Computed values

ordered Sn$_{0.0625}$Ge$_{0.75}$Si$_{0.1875}$ [No. 156], biaxially strained by -1.5% in the (0001) plane by HISS -> theoretical E$_{gap}$ 0.47 eV
TiZrSnS6 [Cm], +1.6% biaxial strain in the (001) plane by rVV10 -> theoretical E$_{gap}$ 0.47 eV
ZrSn$_{2}$S$_{4}$Se$_{2}$ [No. 8], biaxially strained by -0.75% in the (010) plane by r2SCAN50 -> theoretical E$_{gap}$ 3.40 eV
LiSrAs [No. 194] by GW (G0W0 from HSE06) -> theoretical E$_{gap}$ 2.28 eV